DFT results

| crystal | symmetry | system | functional | remark | result |
|---|---|---|---|---|---|
| Ca3Bi4 | Cmcm | - | r²SCAN | - | G-modulus 13 GPa; Young modulus 36 GPa |
| YCoNi | Imma | - | r²SCAN | - | formation energy from the elements -0.21 eV atom⁻¹ |
| orthorhombic La2Pt3Si | Pmm2, no. 25 | - | PBEsol with the coupling to phonons | - | Sommerfeld coefficient 11.74 mJ/(mol K²) |
| cubic MgCuAs | F-43m, no. 216 | - | r²SCAN | - | G-modulus 43 GPa; Young modulus 111 GPa |
| MgCdTe2 | R3m | - | r²SCAN | - | formation energy from the elements -0.81 eV atom⁻¹ |
| tetragonal In4GeSb2Te | I-42m, no. 121 | - | r²SCAN+rVV10 with the gap of HSE06, with independent particles | - | Im(ñ) of the film at 193 nm 2.23; real part of the film's complex refractive index at 193 nm 0.94 |
| trigonal ordered Mg0.2Zn0.8S | P3m1, no. 156 | - | HSE06, of the electrons alone, at long wavelengths | - | double refraction 0.002; index of refraction (n) 2.192 |
| α-Nb2C | Pnma, no. 62 | - | GGA-PBEsol | - | ρ(300 K) for 8 nm × 8 nm wire 64.6 μΩ cm |
| triclinic Cs4FeGa3S8 | P1, no. 1 | temperature: 300, mass of: Cs, mass: 23.0 | Boltzmann equation in r²SCAN, with Cs's mass set to 23 | without scattering by spins | b-direction κph at 300 K from the Peierls–Boltzmann equation at the r²SCAN level, with one element assigned a different atomic mass 0.65 W/m-K; r²SCAN Boltzmann transport lattice thermal conductivity κ_lat along c at 300 K with an artificial mass for one element 0.61 W/m-K |
| trigonal Mg2B | P-3m1, no. 164 | - | r²SCAN | - | formation energy from the elements -0.08 eV atom⁻¹ |
| CsAu3Ga2 | Pnma | (101) surface | r²SCAN | - | surface formation energy 0.50 J/m^2 |
| orthorhombic Zn2AsN3 | Cmc21, no. 36 | - | r²SCAN | - | atomic volume 11.5 Å3/atom |
| cubic BiRhTe | P213, no. 198 | (201) surface | r²SCAN+rVV10 | - | surface formation energy 1.18 J/m^2 |
| tetragonal Al2SnTe | I-42d, no. 122 | temperature: 300, mass of: Al, mass: 69.7 | Boltzmann equation in r²SCAN+rVV10, with Al's mass set to 69.7 | - | Tr(κph)/3 at T = 300 K from the phonon Boltzmann equation at the r2SCAN level, with one atomic species assigned a different mass 12.44 W/m-K; phonon thermal conductivity κph in the highest-κ direction at 300 K, from the Boltzmann equation with r2SCAN and a modified mass for one element 12.97 W/m-K; lowest directional κL at 300 K (r2SCAN, phonon BTE, mass of one element altered) 11.37 W/m-K; r2SCAN-BTE phonon thermal conductivity anisotropy factor (highest/lowest direction) at 300 K after changing the atomic mass of one element 1.14; r2SCAN BTE isotope-pure κph at T = 300 K, averaged over directions, with one element assigned a different mass 12.65 W/m-K; average phonon linewidth-to-frequency ratio at 300 K from the r2SCAN Boltzmann transport equation with the mass of one element modified 0.82 % |
| Cd3Zn2TeSe4 | Imm2 | - | strained cells' levels (r²SCAN, without spin-orbit coupling) | - | CBM deformation potential E_def 4.9 eV |
| C15 HfV2 | Fd-3m, no. 227 | - | GGA-PBEsol | - | net magnetic moment μ 0.00 Bohr magnetons per atom |